First-principles data

| Compound | System | Theory | Largest F–Zr–N bond angle [°] |
|---|---|---|---|
| gaseous ZrF4(py)⁻ | doublet, anion of: tetrafluoro(pyridine)zirconium | ωB97X-D3(BJ) | 121 |